F-covered monoclinic HfO2(-111), 18.3 F atoms/nm², reaction Hf* + 4 F* + PMe3(g) → Hf vacancy + HfF4(PMe3)(g) at a top Hf atom (originally bonded to 6 F; already out on the surface, 6.3 Å from its lattice site), in a rebuilt form of the surface, 1.31 nm² cell | HSE06-D3(BJ)//r2SCAN+rVV10 (remark: not checked against measurements; the surface has many rebuilt forms, and lower ones may exist; the surface is metastable, as it has a lower form) | overall ΔE per removed atom: 1.49 eV
AlF3 bulk phase (R-3c), etch reaction AlF3(s) + CF3COOH(g) → AlF2(CF3COO)(g) + HF(g) | ωB97M-V//r2SCAN+rVV10 (remark: only r2SCAN+rVV10 has a lab check's verdict) | overall ΔE per removed atom: 3.05 eV
ScF3(100) at its sixfold site, reaction Sc* + 3 F* + CO(g) → Sc vacancy + ScF3(CO)(g) at a top Sc atom (originally bonded to 6 F), 1.62 nm² cell | RPBE//r2SCAN+rVV10 (remark: not checked against measurements; includes a rearrangement of the surface; the vacancy's form may be peculiar to r2SCAN+rVV10) | overall ΔE per removed atom: 3.75 eV
(-111)-oriented HfF4 surface, reaction Hf* + 4 F* + 3 SiCl4(g) → Hf vacancy + HfFCl3(g) + 3 SiFCl3(g) at a top Hf atom (originally bonded to 6 F), 1.78 nm² cell | ωB97M-V//r2SCAN+rVV10 (remark: r2SCAN+rVV10 missed its lab check on which materials etch) | overall ΔE per removed atom: 1.94 eV
bulk GaF3 (R-3c), etch reaction GaF3(s) + 2 H2O(g) → GaF(OH)2(g) + 2 HF(g) | rev-vdW-DF2//r2SCAN+rVV10 (remark: only r2SCAN+rVV10 has a lab check's verdict) | overall ΔE per removed atom: 2.55 eV
PbF2 bulk phase (Fm-3m), etch reaction PbF2(s) + C2H6(g) → PbF(C2H5)(g) + HF(g) | r2SCAN+rVV10 | overall ΔE per removed atom: 4.22 eV
(10-10)-oriented LaCl3 surface, reaction La* + 3 Cl* + 3 C2H6(g) → La vacancy + La(C2H5)3(g) + 3 HCl(g) at a top La atom (originally bonded to 8 Cl), 1.96 nm² cell | RPBE//r2SCAN+rVV10 (remark: r2SCAN+rVV10 missed its lab check on which materials etch) | overall ΔE per removed atom: 10.35 eV
(111)-oriented CdF2 surface, reaction Cd* + 2 F* + Si(CH3)3(OCH3)(g) → Cd vacancy + CdF(OCH3)(g) + SiF(CH3)3(g) at a top Cd atom (originally bonded to 7 F), 1.50 nm² cell | HSE06-D3(BJ)//r2SCAN+rVV10 (remark: r2SCAN+rVV10 missed its lab check on which materials etch) | overall ΔE per removed atom: 4.10 eV
β-ZrF4(100) decorated with a single ZrF4 unit, reaction Zr* + 4 F* + N2H4(g) → ZrF4(N2H4)(g) at the added Zr atom (originally bonded to 6 F), 1.54 nm² cell | HSE06-D3(BJ)//r2SCAN+rVV10 (remark: not checked against measurements) | overall ΔE per removed atom: 0.61 eV
fluorinated rutile SnO2(110) (9.3 F/nm²), reaction Sn* + 4 F* + 4 Zn(C2H5)2(g) → Sn vacancy + Sn(C2H5)4(g) + 4 ZnF(C2H5)(g) at a top Sn atom (originally bonded to 5 O and 1 F), 1.29 nm² cell | ωB97M-V//r2SCAN+rVV10 (remark: r2SCAN+rVV10 missed its lab check on which materials etch; sensitive to the slab's thickness) | overall ΔE per removed atom: 4.03 eV